Calculated properties

Ca₃Ga₈Al₃ [No. 71] by r²SCAN → plasma frequency 4.68 eV, rms Fermi velocity 7.20 ×10⁵ m/s, resistivity times mean free path 17.6 ×10⁻¹⁶ Ω m², lowest plasma frequency 3.84 eV, highest plasma frequency 5.33 eV, resistivity times mean free path along best axis 14.8 ×10⁻¹⁶ Ω m²
Pu₂RuPt₃Si₄ [No. 115] by r²SCAN → plasma frequency 2.15 eV, rms Fermi velocity 2.44 ×10⁵ m/s, resistivity times mean free path 29.3 ×10⁻¹⁶ Ω m², lowest plasma frequency 1.27 eV, highest plasma frequency 2.48 eV, resistivity times mean free path along best axis 22.9 ×10⁻¹⁶ Ω m²
Mg₄RhAu₂ [No. 166] by r²SCAN → plasma frequency 5.31 eV, rms Fermi velocity 7.36 ×10⁵ m/s, resistivity times mean free path 13.3 ×10⁻¹⁶ Ω m², lowest plasma frequency 4.53 eV, highest plasma frequency 5.66 eV, resistivity times mean free path along best axis 11.9 ×10⁻¹⁶ Ω m²
Ag₆S₂F [No. 12] by r²SCAN → plasma frequency 2.20 eV, rms Fermi velocity 5.12 ×10⁵ m/s, resistivity times mean free path 56.3 ×10⁻¹⁶ Ω m², lowest plasma frequency 0.95 eV, highest plasma frequency 2.95 eV, resistivity times mean free path along best axis 31.1 ×10⁻¹⁶ Ω m²
Sr₃Al₃Ge₂ [No. 63] by r²SCAN → plasma frequency 2.39 eV, rms Fermi velocity 4.10 ×10⁵ m/s, resistivity times mean free path 40.2 ×10⁻¹⁶ Ω m², lowest plasma frequency 1.23 eV, highest plasma frequency 3.34 eV, resistivity times mean free path along best axis 22.4 ×10⁻¹⁶ Ω m²
YCr4Fe8 [I4/mmm] by r²SCAN → plasma frequency 2.41 eV, rms Fermi velocity 1.95 ×10⁵ m/s, resistivity times mean free path 18.4 ×10⁻¹⁶ Ω m², lowest plasma frequency 2.27 eV, highest plasma frequency 2.65 eV, resistivity times mean free path along best axis 16.2 ×10⁻¹⁶ Ω m²
Ca₈CuIn₂ [No. 12] by r²SCAN → plasma frequency 1.97 eV, rms Fermi velocity 2.60 ×10⁵ m/s, resistivity times mean free path 35.8 ×10⁻¹⁶ Ω m², lowest plasma frequency 1.71 eV, highest plasma frequency 2.17 eV, resistivity times mean free path along best axis 29.6 ×10⁻¹⁶ Ω m²
Ba₂Au₃Si [No. 25] by r²SCAN → plasma frequency 3.06 eV, rms Fermi velocity 4.41 ×10⁵ m/s, resistivity times mean free path 25.2 ×10⁻¹⁶ Ω m², lowest plasma frequency 2.25 eV, highest plasma frequency 3.95 eV, resistivity times mean free path along best axis 17.5 ×10⁻¹⁶ Ω m²
YIrAl [Pnma] by r²SCAN → plasma frequency 3.44 eV, rms Fermi velocity 3.90 ×10⁵ m/s, resistivity times mean free path 17.3 ×10⁻¹⁶ Ω m², lowest plasma frequency 2.02 eV, highest plasma frequency 4.40 eV, resistivity times mean free path along best axis 10.9 ×10⁻¹⁶ Ω m²
Ti₇Ga₂ [No. 164] by r²SCAN → plasma frequency 2.15 eV, rms Fermi velocity 1.75 ×10⁵ m/s, resistivity times mean free path 19.7 ×10⁻¹⁶ Ω m², lowest plasma frequency 1.97 eV, highest plasma frequency 2.24 eV, resistivity times mean free path along best axis 18.0 ×10⁻¹⁶ Ω m²
CaPt₅Si₃ [No. 63] by r²SCAN → plasma frequency 3.32 eV, rms Fermi velocity 4.73 ×10⁵ m/s, resistivity times mean free path 22.7 ×10⁻¹⁶ Ω m², lowest plasma frequency 2.56 eV, highest plasma frequency 3.86 eV, resistivity times mean free path along best axis 17.9 ×10⁻¹⁶ Ω m²
CaRu₂Al₁₀ [No. 63] by r²SCAN → plasma frequency 2.44 eV, rms Fermi velocity 3.52 ×10⁵ m/s, resistivity times mean free path 31.7 ×10⁻¹⁶ Ω m², lowest plasma frequency 2.17 eV, highest plasma frequency 2.63 eV, resistivity times mean free path along best axis 27.4 ×10⁻¹⁶ Ω m²
CoNi₂AuAl₄ [No. 166] by r²SCAN → plasma frequency 4.60 eV, rms Fermi velocity 6.52 ×10⁵ m/s, resistivity times mean free path 16.0 ×10⁻¹⁶ Ω m², lowest plasma frequency 2.71 eV, highest plasma frequency 5.30 eV, resistivity times mean free path along best axis 12.1 ×10⁻¹⁶ Ω m²
V₅Mn₄Pd [No. 123] by r²SCAN → plasma frequency 4.21 eV, rms Fermi velocity 3.48 ×10⁵ m/s, resistivity times mean free path 11.7 ×10⁻¹⁶ Ω m², lowest plasma frequency 4.12 eV, highest plasma frequency 4.38 eV, resistivity times mean free path along best axis 10.9 ×10⁻¹⁶ Ω m²
Rh₆In₂N [No. 225] by r²SCAN → plasma frequency 3.95 eV, rms Fermi velocity 3.46 ×10⁵ m/s, resistivity times mean free path 11.4 ×10⁻¹⁶ Ω m²
Y₂Ni₃CuAs₄ [No. 115] by r²SCAN → plasma frequency 3.43 eV, rms Fermi velocity 4.65 ×10⁵ m/s, resistivity times mean free path 21.7 ×10⁻¹⁶ Ω m², lowest plasma frequency 3.02 eV, highest plasma frequency 3.61 eV, resistivity times mean free path along best axis 19.4 ×10⁻¹⁶ Ω m²